Calculated properties

DFT (PBE) run on SnGe2Te3 (space group #8), (010) face, 8.6 Å thick finished: ionization energy = 4.7 eV
rSCAN run on orthorhombic BaI2, (001) face, 21.7 Å thick finished: ionization energy = 6.1 eV
PBE+D3 run on magnesium zinc oxide (Mg2ZnO3) (space group #164), (11-20) face, 7.5 Å thick finished: ionization energy = 4.6 eV
DFT (r2SCAN) run on barium silver arsenide (BaAgAs) (space group #194), (11-20) face, 9.0 Å thick finished: ionization energy = 3.4 eV
DFT (PBEsol) run on BiSbSeTe2 (space group #8), (010) face, 6.4 Å thick finished: ionization energy = 4.6 eV
DFT (r2SCAN) run on potassium fluoride (KF), thin (110)-oriented layer, approximately 11 Å thick, with Na on the outermost K sites finished: ionization energy = 6.6 eV
PBE+D3(BJ) run on MoSeS (space group #12), 2D sheet, number of layers: 2 finished: ionization energy = 5.2 eV
DFT (PBEsol) run on CaHF (space group #216), (110) face, 5.7 Å thick finished: ionization energy = 4.6 eV
DFT (PBEsol) run on GeBi2Te4 (space group #166), 2D sheet, 1L finished: ionization energy = 5.2 eV
HSEsol run on CdHgSeTe (space group P3m1), (11-20) surface, 9.1 Å film finished: ionization energy = 5.9 eV
hybrid DFT (HSE06) run on PbCdSSe (space group R3m), (11-20) surface, 6.3 Å film finished: ionization energy = 5.8 eV
DFT (LDA) run on Ge2STe (space group Cm), (010) surface, 8.1 Å film finished: ionization energy = 5.2 eV
PBE+D3(BJ) run on B2NAs (space group C2/m), (010) surface, 6.6 Å film finished: ionization energy = 4.8 eV
hybrid DFT (HSE06) run on cadmium zinc sulfide (CdZnS2) (space group #160), (11-20) face, 5.9 Å thick finished: ionization energy = 6.7 eV
DFT (PBE) run on SnPb2SeTe2 (space group #164), (10-10) face, 11.8 Å thick finished: ionization energy = 4.4 eV
DFT (PBE) run on hafnium oxide (HfO2), thin (100)-oriented layer, thickness t ≈ 8 Å finished: ionization energy = 7.1 eV
PBE+D3 run on SiS2 (space group #14), 2D sheet, 1L finished: ionization energy = 6.2 eV
DFT (r2SCAN) run on GeCSi6 (space group #8), (010) face, 3.7 Å thick finished: ionization energy = 5.2 eV
HSE06@PBE run on Pb3SSe2 (space group Immm), (001) surface, 19.6 Å film (remark: doubtful: the step to a band edge, which was taken from another method's bands, may not hold here) finished: ionization energy = 4.8 eV
HSE06@PBE run on magnesium oxide (MgO) (space group #216), (110) face, 4.9 Å thick finished: ionization energy = 6.6 eV; vs lab value: MgO (Fm-3m): ionisation energy 9.1 eV (UPS)
DFT (PBE) run on magnesium zinc telluride (MgZnTe2) (space group #156), (11-20) face, 11.2 Å thick finished: ionization energy = 5.5 eV
DFT (PBEsol) run on GeSb2Se4 (space group #166), (11-20) face, 7.6 Å thick finished: ionization energy = 4.8 eV
DFT (r2SCAN) run on Li4NH (space group #88), (001) face, 4.9 Å thick finished: ionization energy = 2.6 eV
rSCAN run on Ga5P2As3 (space group #44), (100) face, 7.9 Å thick finished: ionization energy = 5.4 eV
DFT (PBEsol) run on TlAlPAs (space group P3m1), (11-20) surface, 12.3 Å film finished: ionization energy = 4.8 eV
DFT (PBEsol) run on MgZnO2 (space group P4/mmm), (110) surface, 8.4 Å film finished: ionization energy = 4.4 eV
DFT (LDA) run on InS (space group P63/mmc), sheet, 1 layer finished: ionization energy = 6.5 eV
PBE0@PBE run on zincblende BN, (110) face, 12.8 Å thick finished: ionization energy = 8.0 eV
HSE06@PBE run on HfSiC2 (space group #156), (11-20) face, 10.1 Å thick finished: ionization energy = 4.1 eV
AM05 run on cesium tin iodide (Cs2SnI6) (space group #225), (111) face, 20.9 Å thick finished: ionization energy = 5.4 eV; vs lab value: Cs2SnI6 (Fm-3m): ionisation energy 5.92 eV (approximate value, X-ray photoelectron spectroscopy)
DFT (PBEsol) run on scandium aluminum oxide (ScAlO3) (space group #161), (11-20) face, 7.6 Å thick finished: ionization energy = 6.6 eV
MS2 run on Al4TeSeS2, 2D sheet (remark: doubtful) finished: ionization energy = 5.7 eV